DFT results

| formula | symmetry | system | theory | remark | result |
|---|---|---|---|---|---|
| Co₄Ga₃Al | R3̄m | - | r²SCAN | - | density of states within about 0.2 eV of the Fermi level 0.570 states/eV per atom |
| Tl₂LiMnH₆ | P3̄m1 | at 6 GPa | LDA | - | density of states within about 0.2 eV of the Fermi level 0.341 states/eV per atom; spin polarisation near the Fermi level -41.78 %; largest spin moment on one atom 1.234 μB; magnetocrystalline anisotropy (positive for an easy axis) -0.037 meV/atom; magnetocrystalline anisotropy per volume (positive for an easy axis) -0.653 MJ/m³; orbital moment of the most magnetic element 0.006 μB |
| MnNi5Ga4 | P4/mmm | - | r²SCAN | - | density of states within about 0.2 eV of the Fermi level 0.497 states/eV per atom; spin polarisation near the Fermi level -17.21 %; largest spin moment on one atom 3.842 μB |
| NiAgCu₆ | Pmm2 | +2% biaxial strain in the (010) plane, other dimensions held | PBEsol | - | density of states within about 0.2 eV of the Fermi level 0.412 states/eV per atom; energy relative to the unstrained cell 10.88 meV/atom; mean in-plane stress, positive in tension 6.878 GPa |
| Sc₄Pd₃Au | Pm | - | AM05 | - | density of states within about 0.2 eV of the Fermi level 0.665 states/eV per atom |
| LaPt₄Si | Cmmm | on the lattice of LaNi4Si | PBEsol | - | density of states within about 0.2 eV of the Fermi level 0.416 states/eV per atom |
| ZnGeSe | P3m1 | - | r2SCAN+rVV10 | - | density of states within about 0.2 eV of the Fermi level 0.301 states/eV per atom; mean Fermi velocity 8.459 10⁵ m/s |
| CeOF | P4/nmm | - | PBEsol | doubtful | density of states within about 0.2 eV of the Fermi level 1.868 states/eV per atom |
| InGa4P2N2Sb | Cm | at 7.5 GPa | LDA | - | density of states within about 0.2 eV of the Fermi level 0.099 states/eV per atom |
| RuPdAs | F4̄3m | - | HSE06 | - | density of states within about 0.2 eV of the Fermi level 0.337 states/eV per atom; mean Fermi velocity 8.457 10⁵ m/s; shear modulus (Hill average) 80.28 GPa; Young's modulus (Hill average) 213.1 GPa; elastic constant C11 368.4 GPa; elastic constant C12 123.9 GPa |
| PuRu₂ | Fd3̄m | - | PBEsol+SOC | - | density of states within about 0.2 eV of the Fermi level 2.207 states/eV per atom; largest spin moment on one atom 4.230 μB; largest orbital moment on one atom, in size 2.271 μB |
| CrC₂ | P6/mmm | on the lattice of CrB2 | LDA (VWN) | - | density of states within about 0.2 eV of the Fermi level 0.741 states/eV per atom; mean Fermi velocity 4.069 10⁵ m/s; spin polarisation near the Fermi level 34.70 %; largest spin moment on one atom 1.738 μB |